Calculated properties

Q: What does GW (G₀W₀@PBE) give for Al6P2As3Sb [Cm]?
A: The computed band gap is 1.87 eV.

Q: What does PBEsol give for InGaSb2 (indium gallium antimonide) [P3m1]?
A: The bulk modulus is 47 GPa.

Task: estimate the PBE+D3(BJ) result for a 2D sheet of InSbSe3 [R3m] (1L).
Answer: cleavage energy 0.40 J/m2

Q: What does PBEsol give for Al2InGa9N12 (aluminum indium gallium nitride) [P31m]?
A: The mean electron effective mass is 0.18 m_e.

Q: What does PBEsol give for a neutral vacant Ba site (VBa) (site 1 of 2) in Ba3Hf2TiO9 (barium hafnium titanium oxide) [P-3m1] (calculated in a cell of 30 atoms) (remark: doubtful: the moment doesn't fit the electron count, so bands are partly filled on this k-mesh)?
A: The computed widest gap near the Fermi level is 2.458 eV and the computed gap between filled and empty levels is 0.000 eV.

Q: What does PBE give for a neutral B vacancy (site 3 of 4) in WCrB8 [C2/m] (30-atom cell)?
A: The mean outward shift of the defect site's first shell of neighbours is -0.012 Å and the largest shift of a host atom is 0.074 Å.

Q: What does PBEsol give for Sb substituting for Sn (site 2 of 2) in PdAuSn8 [C2] (1 in 24)?
A: The density of states within about 0.4 eV of the Fermi level is 0.403 states/eV per atom.

Task: estimate the r2SCAN+rVV10 result for 1T-CrTe2.
Answer: density of states within about 0.2 eV of the Fermi level 0.420 states/eV per atom, mean Fermi velocity 6.395 10⁵ m/s, spin polarisation near the Fermi level 32.02 % and largest spin moment on one atom 3.065 μB